DFT-r2SCAN predicts that Ti3ZrC2As2 (P3m1) has an E_form of -1.05 eV atom⁻¹.